Simulation summary

When RbCd(CO3)F in P-6m2 is calculated with r2SCAN meta-GGA, the bulk modulus B is 67 GPa.
We ran r2SCAN+rVV10 on C5H6OS2 in P21/c and found that its effective mass of holes at 6° to the a-axis is 8.5 m₀, its mh* (6° from c*) is 14 m₀ and its b-axis hole mass mh,b is 17 m₀.
When K4Pa3Si4O17 in C2/m is calculated with r2SCAN meta-GGA, the total spin magnetization with SOC is 0.86 μB per formula unit.
We ran r2SCAN+rVV10 on Ba2AuBi in Fm-3m and found that its 6p orbital population per Bi atom (occupied states) is 4.8 and its barycentre of the filled part of the Bi 6p band referenced to the valence band edge Ev is -1.14 eV.
We ran r2SCAN+rVV10 on BaSrPd2As2 in P-3m1 and found that its reflectance at 450 nm is 44 %, its reflectance at 550 nm is 33 %, its reflectance at 633 nm is 45 % and its reflectance at 650 nm is 47 %.
When TlH2I4 in P1 is calculated with r2SCAN+rVV10, the 6s orbital population per Tl atom (occupied states) is 1.6, the barycentre of the filled part of the Tl 6s band referenced to the valence band edge Ev is -4.72 eV, the 6p orbital population per Tl atom (occupied states) is 1.3, the 1s orbital population per H atom (occupied states) is 0.6, the barycentre of the filled part of the H 1s band referenced to the valence band edge Ev is -4.71 eV and the 5p orbital population per I atom (occupied states) is 5.2.
When La2Zn3In in Fmmm is calculated with r2SCAN meta-GGA, the partial DOS of La 5d states at EF per eV and La atom is 1.24, the partial DOS of La 4f states at EF per eV and La atom is 0.089, the partial DOS of Zn 3d states at EF per eV and Zn atom is 0.011, the partial DOS of In 5s states at EF per eV and In atom is 0.014 and the partial DOS of In 5p states at EF per eV and In atom is 0.49.
We ran r2SCAN+rVV10 on C6H10O5 in P2_1 and found that its density of states effective mass for electrons is 11 m₀, its CB effective density of states at 300 K is 8.7e+20 cm^-3, its E_CB2 − E_CB1 is 0.00 eV, its hole eff. mass is 7.8 m₀, its mdh* is 8.8 m₀ and its hole effective density of states (Nv) at 300 K is 6.6e+20 cm^-3.
When C2H12O4S in P2_1/c is calculated with r2SCAN+rVV10, the average Bader volume of C is 11.2 Å³, the average Bader volume of H is 3.9 Å³, the average Bader volume of O is 18.6 Å³ and the average Bader volume of S is 15.3 Å³.
We ran r2SCAN meta-GGA on MgAuZn2 in Pmmn and found that its partial DOS of Au 5d states at EF per eV and Au atom is 0.041 and its partial DOS of Zn 3d states at EF per eV and Zn atom is 0.004.
We ran r2SCAN meta-GGA on SrNiIrP2 in I-4m2 and found that its σ_abs/V for a small spherical nanoparticle in water at λ = 400–700 nm is 24 μm²/μm³ and its σ_abs/V for a small spherical nanoparticle in water at λ = 700–1350 nm is 9.2 μm²/μm³.
When C14H10O5 in C2/c is calculated with r2SCAN+rVV10, the closest H–O contact distance is 1.02 angstrom, the closest C–H contact distance is 1.08 angstrom, the closest C–O contact distance is 1.24 angstrom and the NN C–C separation is 1.38 angstrom.
When Mg5Ga5Al2 in C2/m is calculated with r2SCAN meta-GGA, the reflectance at 450 nm is 80 %, the reflectance at 550 nm is 79 %, the reflectance at 633 nm is 79 % and the reflectance at 650 nm is 79 %.
When Y6Ni2N in P2_1/c is calculated with r2SCAN meta-GGA, the avg. Bader charge (Y) is 1.29 e, the avg. Bader charge (Ni) is -2.65 e and the avg. Bader charge (N) is -2.04 e.
We ran r2SCAN meta-GGA on SrAg3Au2 in P6/mmm and found that its CIELAB lightness is 89, its a* (CIELAB colour) is -5, its yellowness (b*) is 9 and its chroma C* is 10.
We ran r2SCAN+rVV10 on Y2InS in R-3m and found that its avg. Bader charge (Y) is 1.60 e, its avg. Bader charge (In) is -1.51 e and its avg. Bader charge (S) is -1.70 e.
We ran r2SCAN+rVV10 on BaAg4Te3 in P4/mmm and found that its mh (∥ ab) is 0.68 m₀ and its hole effective mass along [001] is 1.3 m₀.
We ran r2SCAN+rVV10 on MgSb3 in Cmcm and found that its ε″ (interband, 0.5 eV) is 42, its ε″ (interband, 0.75 eV) is 23, its ε″ (interband, 1 eV) is 21, its ε″ (interband, 1.25 eV) is 31, its ε″ (interband, 1.5 eV) is 40 and its ε″ (interband, 2 eV) is 26.
We ran r2SCAN meta-GGA on BaAu3Sn in I4mm and found that its partial DOS of Ba 5d states at EF per eV and Ba atom is 0.56, its partial DOS of Au 5d states at EF per eV and Au atom is 0.11, its partial DOS of Sn 5s states at EF per eV and Sn atom is 0.096 and its partial DOS of Sn 5p states at EF per eV and Sn atom is 0.82.
We ran r2SCAN+rVV10 on C8H7N3O3 in Cc and found that its 2p orbital population per N atom (occupied states) is 2.7 and its barycentre of the filled part of the N 2p band referenced to the valence band edge Ev is -6.11 eV.
We ran r2SCAN meta-GGA on Yb4Rh7Sb6 in Im-3m and found that its ε″ (interband, 3 eV) is 10 and its ε″ (interband, 5 eV) is 7.3.
When C9H4MnN2O4 in P2_1/c is calculated with r2SCAN+rVV10, the mean-field ordering temperature is 44 K, the TCW is -44 K, the width of the magnon spectrum is 4.5 meV and the speed of the fastest magnons is 2.0 km/s.
When Rb2H2Cl3F in Fmm2 is calculated with r2SCAN meta-GGA, the closest H–F contact distance is 0.99 angstrom, the closest H–Cl contact distance is 1.55 angstrom and the closest Rb–Cl contact distance is 3.32 angstrom.
When Sr2Pd4AuBi3 in P-4m2 is calculated with r2SCAN+rVV10, the real permittivity ε′ at 633 nm is -3.4 and the ε2 at 633 nm is 14.